Simulation summary

According to r2SCAN meta-GGA, cubic Li2Pd3B (No. 212) (at the r2SCAN equilibrium geometry) has a ρλ at constant λ of 23.0 ×10⁻¹⁶ Ω m².
At the TASK level, CrB-type CaSi (Cmcm) (remark: not checked against measurements) shows a ρ₀λ product along a (constant mean free path approximation) of 41.2 ×10⁻¹⁶ Ω m², a b-axis ρ₀λ figure of merit in the constant-mean-free-path approximation of 69.7 ×10⁻¹⁶ Ω m², a (ρ₀λ)_c, constant mean free path of 25.6 ×10⁻¹⁶ Ω m² and an orientation-averaged ρ₀λ figure of merit in the constant-mean-free-path approximation of 38.6 ×10⁻¹⁶ Ω m².
At the r2SCAN+SOC level, orthorhombic BaCuSn2 (No. 63) (r²SCAN geometry, c < a < b setting) shows a ρ₀λ product along a (constant mean free path approximation) of 18.1 ×10⁻¹⁶ Ω m², a b-axis ρ₀λ figure of merit in the constant-mean-free-path approximation of 45.8 ×10⁻¹⁶ Ω m², a (ρ₀λ)_c, constant mean free path of 15.9 ×10⁻¹⁶ Ω m² and a constant-mean-free-path ρλ (harmonic mean over the three principal axes) of 21.4 ×10⁻¹⁶ Ω m².
According to HSE06 hybrid DFT, monoclinic BaRh2Si2 (No. 14) (crystal structure from r²SCAN, cell edges b, c, a in order of increasing length) has a constant-mean-free-path ρλ (harmonic mean over the three principal axes) of 36.2 ×10⁻¹⁶ Ω m².
At the RPBE level, orthorhombic TiNi2Cu (No. 59) (with b the longer of the a and b axes) (remark: not checked against measurements) shows a ρ₀λ product along a (constant mean free path approximation) of 9.15 ×10⁻¹⁶ Ω m², a b-axis ρ₀λ figure of merit in the constant-mean-free-path approximation of 10.4 ×10⁻¹⁶ Ω m², a (ρ₀λ)_c, constant mean free path of 21.6 ×10⁻¹⁶ Ω m² and an orientation-averaged ρ₀λ figure of merit in the constant-mean-free-path approximation of 11.9 ×10⁻¹⁶ Ω m².
At the HSE06 hybrid DFT level, tetragonal SrIn4 (No. 139) (at the r2SCAN equilibrium geometry) shows a ρ₀λ product along a (constant mean free path approximation) of 22.3 ×10⁻¹⁶ Ω m², a (ρ₀λ)_c, constant mean free path of 66.8 ×10⁻¹⁶ Ω m² and a constant-mean-free-path ρλ (harmonic mean over the three principal axes) of 28.6 ×10⁻¹⁶ Ω m².
At the r2SCAN meta-GGA level, hexagonal ZrRhGa (No. 189) (at the r2SCAN equilibrium geometry) shows a ρ₀λ product along a (constant mean free path approximation) of 26.9 ×10⁻¹⁶ Ω m², a (ρ₀λ)_c, constant mean free path of 10.8 ×10⁻¹⁶ Ω m² and a constant-mean-free-path ρλ (harmonic mean over the three principal axes) of 18.0 ×10⁻¹⁶ Ω m².
According to r2SCAN meta-GGA, beta-LuAlB4 (r²SCAN geometry, c < a < b setting) has a ρ₀λ product along a (constant mean free path approximation) of 30.3 ×10⁻¹⁶ Ω m², a b-axis ρ₀λ figure of merit in the constant-mean-free-path approximation of 41.7 ×10⁻¹⁶ Ω m², a (ρ₀λ)_c, constant mean free path of 12.4 ×10⁻¹⁶ Ω m² and a constant-mean-free-path ρλ (harmonic mean over the three principal axes) of 21.8 ×10⁻¹⁶ Ω m².
According to r2SCAN+SOC, cubic Li2PdIn (No. 216) (remark: not checked against measurements) has a ρλ at constant λ of 9.07 ×10⁻¹⁶ Ω m².
According to r2SCAN meta-GGA, hexagonal YPt2B (No. 180) (at the r2SCAN equilibrium geometry) has a ρ₀λ product along a (constant mean free path approximation) of 81.4 ×10⁻¹⁶ Ω m², a (ρ₀λ)_c, constant mean free path of 44.5 ×10⁻¹⁶ Ω m² and a constant-mean-free-path ρλ (harmonic mean over the three principal axes) of 63.8 ×10⁻¹⁶ Ω m².
According to DFT (PBEsol), rock-salt lutetium monotelluride (No. 225) (at the r2SCAN equilibrium geometry) (remark: without dispersion, so weakly bound layers or chains may lie too far apart; the lattice has imaginary phonons at 295 K in one or more functionals) has a ρλ at constant λ of 11.4 ×10⁻¹⁶ Ω m².
According to TASK, tetragonal CaAg2Ge2 (No. 139) (remark: not checked against measurements) has a ρ₀λ product along a (constant mean free path approximation) of 18.8 ×10⁻¹⁶ Ω m², a (ρ₀λ)_c, constant mean free path of 12.1 ×10⁻¹⁶ Ω m² and an orientation-averaged ρ₀λ figure of merit in the constant-mean-free-path approximation of 15.9 ×10⁻¹⁶ Ω m².
At the DFT (PBEsol) level, L21 Cu2TiAl (remark: not checked against measurements) shows a ρλ at constant λ of 11.4 ×10⁻¹⁶ Ω m².
According to LAK, lithium-intercalated graphite (LiC6) (at the r2SCAN equilibrium geometry) has a ρ₀λ product along a (constant mean free path approximation) of 9.42 ×10⁻¹⁶ Ω m², a (ρ₀λ)_c, constant mean free path of 40.9 ×10⁻¹⁶ Ω m² and a constant-mean-free-path ρλ (harmonic mean over the three principal axes) of 12.7 ×10⁻¹⁶ Ω m².
At the DFT (PBEsol) level, LaPtGa (Pnma) (r2SCAN structure, axes b < a < c) shows a ρ₀λ product along a (constant mean free path approximation) of 22.2 ×10⁻¹⁶ Ω m², a b-axis ρ₀λ figure of merit in the constant-mean-free-path approximation of 18.9 ×10⁻¹⁶ Ω m², a (ρ₀λ)_c, constant mean free path of 26.8 ×10⁻¹⁶ Ω m² and a constant-mean-free-path ρλ (harmonic mean over the three principal axes) of 22.2 ×10⁻¹⁶ Ω m².
At the HSE06 hybrid DFT level, hexagonal YCuSi (No. 194) (at the r2SCAN equilibrium geometry) shows a ρ₀λ product along a (constant mean free path approximation) of 26.1 ×10⁻¹⁶ Ω m², a (ρ₀λ)_c, constant mean free path of 62.0 ×10⁻¹⁶ Ω m² and a constant-mean-free-path ρλ (harmonic mean over the three principal axes) of 32.4 ×10⁻¹⁶ Ω m².
According to DFT (PBEsol), orthorhombic lutetium monosilicide (No. 63) (r²SCAN geometry, c < a < b setting) has a ρ₀λ product along a (constant mean free path approximation) of 43.6 ×10⁻¹⁶ Ω m², a b-axis ρ₀λ figure of merit in the constant-mean-free-path approximation of 29.8 ×10⁻¹⁶ Ω m², a (ρ₀λ)_c, constant mean free path of 7.41 ×10⁻¹⁶ Ω m² and a constant-mean-free-path ρλ (harmonic mean over the three principal axes) of 15.7 ×10⁻¹⁶ Ω m².
At the LAK level, rutile-type osmium dioxide (at the r2SCAN equilibrium geometry) shows a ρ₀λ product along a (constant mean free path approximation) of 16.4 ×10⁻¹⁶ Ω m², a (ρ₀λ)_c, constant mean free path of 21.4 ×10⁻¹⁶ Ω m² and a constant-mean-free-path ρλ (harmonic mean over the three principal axes) of 17.8 ×10⁻¹⁶ Ω m².
At the r2SCAN+SOC level, Sr2PbGe2 (Cmmm) (r2SCAN structure, axes a < c < b) shows a ρ₀λ product along a (constant mean free path approximation) of 21.5 ×10⁻¹⁶ Ω m², a b-axis ρ₀λ figure of merit in the constant-mean-free-path approximation of 37.0 ×10⁻¹⁶ Ω m², a (ρ₀λ)_c, constant mean free path of 25.3 ×10⁻¹⁶ Ω m² and a constant-mean-free-path ρλ (harmonic mean over the three principal axes) of 26.5 ×10⁻¹⁶ Ω m².
At the LAK level, tetragonal Hf2Ag (No. 139) (at the r2SCAN equilibrium geometry) shows a ρ₀λ product along a (constant mean free path approximation) of 19.0 ×10⁻¹⁶ Ω m², a (ρ₀λ)_c, constant mean free path of 30.3 ×10⁻¹⁶ Ω m² and a constant-mean-free-path ρλ (harmonic mean over the three principal axes) of 21.7 ×10⁻¹⁶ Ω m².
At the r2SCAN meta-GGA level, orthorhombic LuCd3 (No. 63) (r²SCAN geometry, c < a < b setting) shows a ρ₀λ product along a (constant mean free path approximation) of 22.1 ×10⁻¹⁶ Ω m², a b-axis ρ₀λ figure of merit in the constant-mean-free-path approximation of 16.8 ×10⁻¹⁶ Ω m², a (ρ₀λ)_c, constant mean free path of 11.3 ×10⁻¹⁶ Ω m² and a constant-mean-free-path ρλ (harmonic mean over the three principal axes) of 15.5 ×10⁻¹⁶ Ω m².
At the r2SCAN meta-GGA level, cubic YHg (No. 221) (at the r2SCAN equilibrium geometry) shows a ρλ at constant λ of 12.6 ×10⁻¹⁶ Ω m².
According to r2SCAN+SOC, CaPtCd (Pnma) (r2SCAN structure, axes b < a < c) has a ρ₀λ product along a (constant mean free path approximation) of 20.4 ×10⁻¹⁶ Ω m², a b-axis ρ₀λ figure of merit in the constant-mean-free-path approximation of 18.2 ×10⁻¹⁶ Ω m², a (ρ₀λ)_c, constant mean free path of 18.8 ×10⁻¹⁶ Ω m² and a constant-mean-free-path ρλ (harmonic mean over the three principal axes) of 19.1 ×10⁻¹⁶ Ω m².
According to HSE06 hybrid DFT, tetragonal Cs5Hg19 (No. 87) (at the r2SCAN equilibrium geometry) has a ρ₀λ product along a (constant mean free path approximation) of 38.9 ×10⁻¹⁶ Ω m², a (ρ₀λ)_c, constant mean free path of 77.7 ×10⁻¹⁶ Ω m² and a constant-mean-free-path ρλ (harmonic mean over the three principal axes) of 46.7 ×10⁻¹⁶ Ω m².
According to LAK, tetragonal SrRu2P2 (No. 139) (at the r2SCAN equilibrium geometry) has a ρ₀λ product along a (constant mean free path approximation) of 18.2 ×10⁻¹⁶ Ω m², a (ρ₀λ)_c, constant mean free path of 25.7 ×10⁻¹⁶ Ω m² and a constant-mean-free-path ρλ (harmonic mean over the three principal axes) of 20.2 ×10⁻¹⁶ Ω m².
At the r2SCAN+SOC level, tetragonal Pd5HgAs (No. 123) (at the r2SCAN equilibrium geometry) shows a ρ₀λ product along a (constant mean free path approximation) of 14.6 ×10⁻¹⁶ Ω m², a (ρ₀λ)_c, constant mean free path of 12.5 ×10⁻¹⁶ Ω m² and a constant-mean-free-path ρλ (harmonic mean over the three principal axes) of 13.8 ×10⁻¹⁶ Ω m².
According to LAK, B2 PdAl (at the r2SCAN equilibrium geometry) has a ρλ at constant λ of 8.12 ×10⁻¹⁶ Ω m².
At the LAK level, cubic hafnium dodecaboride (No. 225) (at the r2SCAN equilibrium geometry) shows a ρλ at constant λ of 13.0 ×10⁻¹⁶ Ω m².
At the r2SCAN+SOC level, filled skutterudite LaFe4P12 (at the r2SCAN equilibrium geometry) shows a ρλ at constant λ of 36.2 ×10⁻¹⁶ Ω m².
At the r2SCAN meta-GGA level, tetragonal NaAlSi (No. 129) (at the r2SCAN equilibrium geometry) shows a ρ₀λ product along a (constant mean free path approximation) of 56.9 ×10⁻¹⁶ Ω m², a (ρ₀λ)_c, constant mean free path of 919 ×10⁻¹⁶ Ω m² and a constant-mean-free-path ρλ (harmonic mean over the three principal axes) of 82.8 ×10⁻¹⁶ Ω m².
At the r2SCAN meta-GGA level, hexagonal Re2N (No. 194) (at the r2SCAN equilibrium geometry) shows a ρ₀λ product along a (constant mean free path approximation) of 10.1 ×10⁻¹⁶ Ω m², a (ρ₀λ)_c, constant mean free path of 13.1 ×10⁻¹⁶ Ω m² and a constant-mean-free-path ρλ (harmonic mean over the three principal axes) of 10.9 ×10⁻¹⁶ Ω m².
According to HSE06 hybrid DFT, hexagonal HfNi3 (No. 194) (at the r2SCAN equilibrium geometry) has a ρ₀λ product along a (constant mean free path approximation) of 46.3 ×10⁻¹⁶ Ω m², a (ρ₀λ)_c, constant mean free path of 16.4 ×10⁻¹⁶ Ω m² and a constant-mean-free-path ρλ (harmonic mean over the three principal axes) of 28.8 ×10⁻¹⁶ Ω m².